Simulation summary

Rb<sub>2</sub>SeI<sub>4</sub> [I4/mmm], on the lattice of K2SeI4
functional: SevenNet-0 (machine-learned potential)
lowest zone-centre optic mode frequency (negative when imaginary): 20.33 cm-1

SiGe7 [R3]
functional: DFT (PBEsol)
remark: metallic, and in good metals electrons carry most of the heat; the lattice part leaves out scattering by electrons, so may be too high
lowest zone-centre optic mode frequency (negative when imaginary): 75.45 cm-1
average κ<sub>L</sub> at 300 K: 4.338 W/m·K
c-axis lattice thermal conductivity at 300 K: 4.491 W/m·K
Tr(κ<sub>L</sub>)/3 at 300 K with zero isotopic mass variance: 4.484 W/m·K

MgC2 [P42/mnm]
functional: DFT-LDA
lowest zone-centre optic mode frequency (negative when imaginary): -109.9 cm-1
one-third of the trace of the high-frequency dielectric tensor: 4.303
polarization-averaged long-wavelength refractive index: 2.074
linear birefringence (e-ray index minus o-ray index): -0.171

NbMo<sub>3</sub>Al<sub>4</sub> intermetallic [Pm]
functional: r2SCAN meta-GGA
lowest zone-centre optic mode frequency (negative when imaginary): 113.5 cm-1

Fe2GaV [Fm-3m], -0.75% biaxial strain in the (001) plane
functional: r2SCAN meta-GGA
lowest zone-centre optic mode frequency (negative when imaginary): 230.6 cm-1

LuAl2Si2 [P-3m1], -0.8% biaxial strain in the (0001) plane
functional: r2SCAN meta-GGA
lowest zone-centre optic mode frequency (negative when imaginary): 155.0 cm-1

In<sub>4</sub>HgP<sub>4</sub>Se [R3m]
functional: MACE-MPA-0 (machine-learned potential)
lowest zone-centre optic mode frequency (negative when imaginary): 21.62 cm-1

MoNi5 [P-62m]
functional: PET-OMat-S (machine-learned potential)
lowest zone-centre optic mode frequency (negative when imaginary): 148.7 cm-1

ordered Pt<sub>2</sub>Si<sub>0.5</sub>Ge<sub>0.5</sub> [Imma]
functional: MACE-MPA-0 (machine-learned potential)
lowest zone-centre optic mode frequency (negative when imaginary): -61.11 cm-1

ordered Ge<sub>0.375</sub>Si<sub>0.625</sub> [R3m]
functional: DFT (PBEsol)
lowest zone-centre optic mode frequency (negative when imaginary): 65.81 cm-1

Cu<sub>3</sub>Sn intermetallic [P6<sub>3</sub>/mmc], +2% biaxial strain in the (0001) plane
functional: DFT (PBEsol)
lowest zone-centre optic mode frequency (negative when imaginary): 77.04 cm-1

ordered In<sub>0.2</sub>Ga<sub>0.8</sub>Sb [R3m], +2.4% biaxial strain in the (0001) plane
functional: DFT (PBEsol)
lowest zone-centre optic mode frequency (negative when imaginary): 28.65 cm-1

Ca<sub>2</sub>ZnAl<sub>6</sub> intermetallic [C2/m]
functional: PET-MAD-S 1.6 (machine-learned potential)
lowest zone-centre optic mode frequency (negative when imaginary): 101.5 cm-1

MoOBr2I2 [C2/m], +1.5% biaxial strain in the (001) plane
functional: DFT-LDA
lowest zone-centre optic mode frequency (negative when imaginary): -50.32 cm-1

ordered HgSe<sub>0.8</sub>Te<sub>0.2</sub> [R3m], -1.2% uniaxial strain along [0001]
functional: SevenNet-0 (machine-learned potential)
lowest zone-centre optic mode frequency (negative when imaginary): 13.38 cm-1

rock-salt BaTe [Fm-3m], -1.5% biaxial strain in the (110) plane
functional: PET-OMat-S (machine-learned potential)
lowest zone-centre optic mode frequency (negative when imaginary): 85.97 cm-1
average κ<sub>L</sub> at 300 K: 6.817 W/m·K
Tr(κ<sub>L</sub>)/3 at 300 K with zero isotopic mass variance: 6.986 W/m·K

Ge2Sb2O [Cmc21]
functional: DFT-LDA
remark: doubtful: it relaxed to a cell whose proportions differ from the given one's by over 8%
lowest zone-centre optic mode frequency (negative when imaginary): 32.57 cm-1

K2NiF4-type Ca<sub>2</sub>SiO<sub>4</sub> [I4/mmm]
functional: rev-vdW-DF2
lowest zone-centre optic mode frequency (negative when imaginary): 200.1 cm-1

Nb<sub>2</sub>IrPt<sub>5</sub> intermetallic [I4/mmm]
functional: r2SCAN meta-GGA
lowest zone-centre optic mode frequency (negative when imaginary): 62.41 cm-1

NaLi<sub>2</sub>ScP<sub>2</sub> (sodium lithium scandium phosphide) [P-3m1]
functional: DFT (PBEsol)
lowest zone-centre optic mode frequency (negative when imaginary): 94.31 cm-1

SnZn<sub>4</sub>S<sub>3</sub>Se<sub>2</sub> [Imm2]
functional: DFT (PBEsol)
lowest zone-centre optic mode frequency (negative when imaginary): -51.50 cm-1

ordered Sn<sub>0.5</sub>Si<sub>1.5</sub>GeC [Pmm2]
functional: DFT (PBEsol)
lowest zone-centre optic mode frequency (negative when imaginary): 53.38 cm-1

LuCuSi (lutetium copper silicide) [P6<sub>3</sub>/mmc]
functional: HSE06 hybrid DFT
lowest zone-centre optic mode frequency (negative when imaginary): -53.58 cm-1

HfSn<sub>2</sub>O<sub>6</sub> (hafnium tin oxide) [P-31m], +1.2% uniaxial strain along [0001]
functional: N12
lowest zone-centre optic mode frequency (negative when imaginary): 103.7 cm-1
one-third of the trace of the high-frequency dielectric tensor: 4.363
polarization-averaged long-wavelength refractive index: 2.089
linear birefringence (e-ray index minus o-ray index): -0.054